Calculated properties

Task: estimate the RPBE//rev-vdW-DF2 result for Al(CH3CH(CH2)CH3)3I adsorbed on Al-terminated D0₂₃-ZrAl3(110) (remark: the same calculation in rev-vdW-DF2 missed its lab check; an adsorbate has partly split).
Answer: ΔE_form (ref. Al(s), CH4(g), HI(g), H2(g)) 8.39 eV

Task: estimate the harmonic transition-state theory on rev-vdW-DF2 result for the reaction Ru(dmbd)* → Ru(CH3C(CH)C(CH2)CH3)* + H* on Al/Ru-terminated RuAl(110) (dmbd: 2,3-dimethylbutadiene) (remark: this method missed its lab check on barriers; the barrier may be too low, as DFT didn't follow the whole path).
Answer: base-10 logarithm of the forward reaction rate constant in s⁻¹ at 200 °C 6.4, base-10 logarithm of the forward reaction rate constant in s⁻¹ at 300 °C 7.5, base-10 logarithm of the forward reaction rate constant in s⁻¹ at 400 °C 8.2 and log10 kb (s⁻¹ per site, unit coverages) at 300 °C 6.0

Q: What does r²SCAN give for a Ga atom (with a share of the trapped electrons; neighbours O at 1.90, 1.93 and 1.96 Å; nearest metal Ga at 2.43 Å; 1.86 Å from the defect) at an O vacancy holding one H (charge -1; as H on metal; the missing O was bonded to 3 Ga; nearest metals Ga at 1.9 Å, Ga at 1.9 Å, Ga at 2.0 Å, Ga at 2.6 Å and Ga at 3.2 Å) in amorphous Ga2O3 (remark: not checked against measurements; a learned potential made the glass; metals trap two of the electrons; without the cell's charged background, about 0.2 eV higher per unit of positive charge; with the core hole its sign may differ)?
A: The initial-state Ga 1s core-level shift (CLS) from the mean Ga binding energy in the defect-free film is -0.03 eV and the change in the atom's initial-state Ga 1s binding energy on introducing the defect is -0.27 eV.

Task: estimate the GGA-PBEsol result for an interstitial beryllium atom in anatase titanium dioxide [I41/amd] (minimum-energy geometry along the jump path) (remark: not checked against measurements).
Answer: lowest principal value of the elastic dipole tensor for q = +2, EF = E_VBM (positive = expansive) 3.9 eV, middle eigenvalue of the elastic dipole tensor, charge state +2, EF at the valence band maximum (positive for lattice expansion) 3.9 eV and most positive principal value of the elastic dipole tensor for charge state +2, Fermi level pinned at the VBM (positive for an expansive defect) 6.8 eV

Q: What does r²SCAN give for cadmium substituting for iridium in iridium monosilicide (IrSi) [Pnma] (remark: not checked against measurements)?
A: The solution energy of Cd relative to bulk Cd and bulk Ir is 1.81 eV.

Q: What does r2SCAN molecular dynamics give for the recoil ejection of F from the surface of initially bare monoclinic ZrO2(-111), then modified (O replaced by 2 F: 0.8 per nm²) (kick along the outward normal to the F atom, which has 2 F-Zr bonds to the surface and lies 0.18 Å below the highest atom, 1.33 nm² cell at 0 K, one trajectory after a recoil of 8.194 eV) (remark: the fragment may still share charge with the slab where its flight was stopped)?
A: The kinetic energy of the fluorine atom's motion normal to the surface at 55.68 fs into the trajectory is 2.06 eV.

Q: What does GGA-PBEsol give for Be/Ti co-doped rocksalt GaN with 4.17% Be and 4.17% Ti on the cation sites (unstressed, disorder represented by a single Ga44Be2Ti2N48 quasirandom cell) (remark: not checked against measurements)?
A: The lattice constant a is 4.219 Å.

Q: What does r2SCAN ΔSCF on r2SCAN+rVV10 geometries give for an O atom (in OH; bonded to H, and to Si of the surface; accepting an H bond from O) of reacted O3 (split into OH (with H from the slab, on Si) and HO2 (with H from the slab, on Si)) on α-cristobalite SiO2(101) slab with Si-H coverage of 4.9/nm² (areal coverage of 0.61 per square nanometer) (remark: its lab check passed, but had no case like this; other products may be lower)?
A: The O 1s core-level binding energy (CLBE, from the surface's pre-adsorption vacuum level, aligned to one measured peak) is 538.73 eV, the oxygen 1s core-electron binding energy shift (ΔCEBE) from the same level in the substrate is 1.00 eV, the initial-state component of the O 1s binding energy shift with respect to the substrate line is 0.42 eV and the final-state component of the O 1s CLS (referenced to the substrate line) is 0.58 eV.

Q: What does r²SCAN give for the V_N–P complex in dititanium nitride (Ti2N) [P42/mnm] (nearest neighbors of P: 6 Ti)?
A: The closest P-Ti contact is 2.25 Å and the P offset from the closest perfect-lattice N position (a vacancy) is 0.00 Å.

Q: What does PBEsol on rescaled r2SCAN geometries give for a substrate-free layer, 1.16 nm thick, parallel to the (111) plane of titanium aluminide (TiAl) [P4/mmm] (5 atomic monolayers, 4-atom cell indexing) (remark: not checked against measurements)?
A: The energy ΔE above the bulk crystalline phase (T = 0 K) is 0.325 eV per atom and the effective surface energy γ_eff at 0 K (excess energy per nominal area) is 1.90 J m⁻².

Task: estimate the HSE result for bismuth substituting for aluminum in rhombohedral aluminium fluoride.
Answer: ZPL (e⁻ capture at q = +1) 8.09 eV, structural relaxation energy after a defect of charge +1 captures an electron 1.63 eV, mean energy of the phonons coupled to electron capture by a center of charge +1 83 meV, lower bound on the electron–phonon coupling strength (Huang–Rhys S) for electron capture at defect charge +1 19.6, classical barrier for nonradiative electron capture in the +1 charge state 6.37 eV and luminescence band maximum for radiative capture of an electron by the defect with charge +1 6.45 eV

Task: estimate the harmonic transition-state theory on optB88-vdW//rev-vdW-DF2 result for the reaction Cu(P(CH3)3)(acac)* → Cu(CH3C(O)CHC(CH2)O)(P(CH3)3)* + H* on Al-terminated θ-CuAl2(001) precovered with 16.4 H per nm² (1.83 nm² cell, acac: acetylacetonate) (remark: the same calculation in rev-vdW-DF2 missed its lab check on clean surfaces' barriers; the surface itself rearranges; a bond is so stretched that an adsorbate may be little more than its pieces; the layer rearranges into a higher form than its reference, and a lower one may exist; an adsorbed state may be short-lived; it may split as it lands; may include a further rebuilding of the surface; a lower path, on which other bonds change too, may exist; may be too fast, as any rise to the separated fragments isn't counted).
Answer: base-10 logarithm of the forward reaction rate constant in s⁻¹ at 200 °C -7.8, base-10 logarithm of the forward reaction rate constant in s⁻¹ at 300 °C -4.2 and base-10 logarithm of the forward reaction rate constant in s⁻¹ at 400 °C -1.6

Task: estimate the r²SCAN result for an O atom (bonded to 2 Ga and 1 Zn; 2.97 Å from the defect) at interstitial H (charge -1; as H on metal; nearest metals Ga at 1.6 Å, Zn at 2.2 Å, Zn at 2.8 Å, Ga at 2.9 Å and Ga at 3.0 Å) in a-GaZnO (Ga:Zn = 5:1) (remark: not checked against measurements; a learned potential made the glass; usually not the lowest form at this charge; without the cell's charged background, about 0.2 eV higher per unit of positive charge; with the core hole its sign may differ).
Answer: initial-state O 1s core-level shift (CLS) from the mean O binding energy in the defect-free film -0.13 eV and change in the atom's initial-state O 1s binding energy on introducing the defect 0.14 eV

Task: estimate the r2SCAN ΔSCF on r2SCAN+rVV10 geometries result for a Si atom (bonded to 3 O and C) of intact adsorbed SiPh(OMe)3 on bare Cu(111) (coverage 0.67 per nm²) (remark: its lab check passed, but had no case like this).
Answer: Si 2p3/2 core-level binding energy relative to EF (calibrated against one experimental peak) 102.43 eV

Task: estimate the r2SCAN with half a core hole result for an O atom (neighbours Zn at 2.05 Å (which has 4 O), In at 2.19 Å (5 O), In at 2.22 Å (6 O), In at 2.30 Å (5 O), Zn at 2.33 Å (5 O)) in amorphous In-Zn oxide (In:Zn = 1:2) (defect-free, quenched sample 1, 1 eV broadening, energy scale calibrated to ZnO's measured peak) (remark: such values missed their lab check; a learned potential made the glass).
Answer: leading-edge position of the O K-edge XAS at σ_abs = 0.25 Mb 531.40 eV, centroid energy of the O K-edge absorption spectrum between 528 and 548 eV 538.63 eV, position of the 1st of 3 absorption peaks at the O K edge 534.0 eV, absorption peak position E_peak at the O K edge (peak 2 of 3) 538.8 eV and O K-edge photoabsorption peak location (no. 3 of 3) 540.8 eV

Q: What does harmonic transition-state theory on rev-vdW-DF2 give for IrCl(CO)3* → IrCl(CO)2* + CO* on the (110) face of IrAl, Al/Ir-terminated, with 2.0 CH3CH(CH2)CH3 nm⁻² preadsorbed (1.02 nm² surface supercell) (remark: this method missed its lab check on clean surfaces' barriers; may be too fast, as any rise to the separated fragments isn't counted; further bonds break past the saddle)?
A: The log10 of the probability of reaction per impinging gas molecule at 300 °C, provided the layer does not block it is 0.0.

Q: What does RPBE//r2SCAN+rVV10 give for the reaction Si-H* + Zr(NEtMe)4 → Si-NEtMe* + ZrH(NEtMe)3 (ligand's swap with surface hydrogen) on Si(100)-(2×1):H (one H per dimer atom) (1.18 nm² surface cell) (remark: not checked against measurements; the saddle covers only part of the step)?
A: The overall ΔE‡ including the desorption step (greatest rise from any state to any that follows it) is 2.07 eV.

Task: estimate the B3LYP-D4/C-PCM result for the ZrO2 model cluster Zr(OH)3-OZr(OH)3 at the first transition state of its zirconium–oxygen bond cleavage by H3PO4 in aqueous medium (4 further explicit waters, etchant at 1 mol/L, a path on which the metal first binds the new group; at this point: Zr-O forms).
Answer: distance between the central Zr and the leaving O 2.191 Å, imaginary-mode frequency νi (magnitude) 81 cm^-1, forming Zr–O bond distance 2.950 Å and angle between the incoming and leaving groups at the reaction center 70 °

Q: What does r2SCAN on r2SCAN+rVV10 geometries give for a surface Ir atom (bonded to O and 9 Ir, and to Cl of the adsorbate; 1.1 Å below the adsorbate-free surface's top heavy atom) beside intact adsorbed MoOCl4 on Ir(111)-(2×2)-O (θ = 1/4, fcc sites) (areal coverage of 0.98 per square nanometer) (remark: at best metastable, as a reacted form is lower)?
A: The Bader charge on Ir in the ground state is 0.34 e and the final-state Bader charge of Ir, including the core-hole charge is 0.16 e.

Task: estimate the r²SCAN result for an interstitial copper atom in baddeleyite-type hafnia (q = +1).
Answer: dNN(Cu–O) 1.90 Å, Cu–O stretching force constant for the nearest O atom 10.3 eV/Å², interatomic distance r_Cu–O (2nd nearest O) 1.96 Å, bond-stretching force constant between copper and its 2nd closest oxygen atom 6.4 eV/Å², Cu–O distance (3rd nearest O atom) 1.97 Å and Cu–O stretching force constant for the 3rd nearest O atom 7.0 eV/Å²

Task: estimate the r²SCAN result for a Zn atom (bonded to 4 O; 3.02 Å from the defect) at interstitial H (charge -1; as H on metal; nearest metals Zn at 1.6 Å, Ga at 2.1 Å, Ga at 2.4 Å, Zn at 3.0 Å and Zn at 3.1 Å) in amorphous Ga-Zn oxide (Ga:Zn = 1:1) (remark: not checked against measurements; a learned potential made the glass; usually not the lowest form at this charge; without the cell's charged background, about 0.2 eV higher per unit of positive charge; with the core hole its sign may differ).
Answer: initial-state Zn 1s core-level shift (CLS) from the mean Zn binding energy in the defect-free film -0.13 eV and change in the atom's initial-state Zn 1s binding energy on introducing the defect -0.19 eV

Q: What does r2SCAN+rVV10 give for a polar Pca2_1 Hf0.5Zr0.5O2(001) slab between the O faces of two IrO2(100) electrodes shorted together (8 cation planes thick, ordered alloy, rutile IrO2 strained to fit the film, abrupt single-domain model, polarization counted from cubic fluorite, with 1/2 O removed and 1/2 F added for each outermost cation at its top interface, polarized toward the top interface) (remark: not checked against measurements; an electrode reconstructed; the film became distorted at an interface)?
A: The Ez in the film (+z along the out-of-plane polarization) is -9.9 MV/cm.

Task: estimate the ωB97X-D3(BJ) result for the initial complex of InHF2 with AlH3 on the gas-phase ligand-exchange pathway to InH2F + AlH2F (2S+1 = 1).
Answer: interatomic distance R(In-F) for the bond cleaved during the reaction 1.93 Å, In–F Mayer BO (bond cleaved in the reaction) 0.86, interatomic distance R(Al-H) for the bond cleaved during the reaction 1.77 Å, Al–H Mayer BO (bond cleaved in the reaction) 0.51, separation of the indium and hydrogen atoms between which the reaction forms a bond 1.89 Å and Mayer bond order for the indium–hydrogen bond established in the course of the reaction 0.42

Task: estimate the r2SCAN ΔSCF on r2SCAN+rVV10 geometries result for a B atom (bonded to 3 F, and to O of the surface) of intact adsorbed BF3 on hydroxylated wurtzite ZnO(0001), with 5.6 bridging OH per nm² (coverage 0.92 per nm²) (remark: its lab check passed, but had no case like this; the slab has an unscreened polarization field; the slab's own field lowers the top's lines by roughly 0.2 eV against the substrate's; a bond of the surface opens).
Answer: B 1s core-level binding energy (CLBE, from the surface's pre-adsorption vacuum level, aligned to one measured peak) 197.23 eV

Task: estimate the rev-vdW-DF2 result for an ordered monolayer of the thiol C6HF5S (R-SH → RS* + ½ H2, R = pentafluorophenyl) on bare Al(111) (4.15 molecules per nm², 2 per cell) (remark: this kind of calculation missed its lab check).
Answer: coating thickness t (highest atom of the surface before coating to highest atom of the monolayer, H ignored) 7.6 Å

Task: estimate the r²SCAN result for polar orthorhombic (Pca21) HfO2 with Nd on 6.25% of the cation sites and compensating vacancies on 1.56% of the O sites ((001) film at 0% biaxial strain, one quasi-random Hf30Nd2O63 cell) (remark: not checked against measurements).
Answer: mean static dielectric constant at fixed strain 22.3, static relative permittivity εr along the film normal at constant strain 23.4, orientationally averaged ε∞ 4.67, static dielectric constant along the long a axis at fixed strain 19.8, static dielectric constant along b at fixed strain 23.8 and εc at fixed strain (static, polar axis) 23.4

Q: What does r²SCAN give for Zn on Si's site in zinc-blende SiGe [F-43m] (an ordered alloy, net spin 2 μB at charge 0 and 1 μB at charge -1) (remark: the spin is unsure; depends on the cell's size; such values missed their lab check)?
A: The lattice relaxation energy in charge state 0, starting from the relaxed structure of charge state -1 is 0.02 eV, the electron–phonon coupling strength (Huang–Rhys factor) in charge state 0, from the geometry of charge state -1 is 1.1, the effective vibrational energy ħΩ of the charge 0 state along the 0/-1 configuration coordinate is 19 meV, the effective vibrational energy ħΩ of the charge -1 state along the 0/-1 configuration coordinate is 20 meV and the FWHM at 0 K of the luminescence from hole capture by a centre of charge -1 is 0.04 eV.

Q: What does optB88-vdW//rev-vdW-DF2 give for the reaction NbBr5* + Si* → NbBr4* + SiBr* on Si-terminated NbSi2(10-12) precovered with 13.7 Si per nm² (1.53 nm² surface supercell) (remark: the same calculation in rev-vdW-DF2 missed its lab check on clean surfaces' barriers; the surface itself rearranges; the layer has a lower arrangement that the search missed)?
A: The Ea relative to separately adsorbed reactants is 0.64 eV.

Q: What does binary-encounter-Bethe (BEB) theory on G0W0 levels//ωB97X-D3(BJ) give for gaseous Ge(NMe2)4 (name: tetrakis(dimethylamino)germane) (remark: not checked against measurements)?
A: The electron-impact total ionization cross section (TICS) at 50 eV is 36.5 Å², the electron-impact total ionization cross section (TICS) at 70 eV is 38.5 Å², the electron-impact total ionization cross section (TICS) at 100 eV is 37.3 Å², the electron-impact total ionization cross section (TICS) at 200 eV is 29.3 Å², the electron-impact total ionization cross section (TICS) at 500 eV is 17.1 Å² and the electron-impact total ionization cross section (TICS) at 1000 eV is 10.3 Å².

Q: What does r²SCAN give for an O atom (bonded to 4 In and 1 Zn; 3.38 Å from the defect) at interstitial H (charge +1; as a hydroxyl; nearest metals Zn at 2.4 Å, Zn at 2.5 Å, In at 2.6 Å, Zn at 2.6 Å and Zn at 3.0 Å) in a-InZnO (In:Zn = 2:1) (remark: such values missed their lab check; a learned potential made the glass; the sign means little, as η is near 1)?
A: The oxygen-17 quadrupolar coupling C_Q is -1.05 MHz and the asymmetry ηQ of the quadrupole coupling tensor is 0.91.

Q: What does ωB97M-V/SMD//B3LYP-D4 give for HF2⁻-induced splitting of MoO2(OH)-OMoO2OH (MoO3 model cluster) at its Mo–O bond under aqueous conditions (2 extra explicit H2O, [etchant] = 1 M, incoming ligand coordinates to the metal first) (remark: this method missed its lab check; the metal has fewer neighbors than in many solids, so may react far more easily than its film; the metal may hold too few waters; ωB97M-V's barriers on metals are below measured ones; forms with a further bridge, which can be much lower, were left out)?
A: The Δ‡G at 25 °C (greatest increase from the reactants or any preceding local minimum) is 28.1 kJ mol⁻¹ and the log10 of the Eyring rate constant per bond (s⁻¹) at 25 °C and 1 M etchant is 7.9.

Task: estimate the GGA-PBEsol result for Si substituting for Mo at the (114)[1-10] symmetric tilt grain boundary in C11b MoSi2 (one antisite atom per 0.81 nm²) (remark: not checked against measurements).
Answer: ΔE_seg for the lowest-energy segregation site, bulk MoSi2 substitutional reference (negative = attractive) -2.16 eV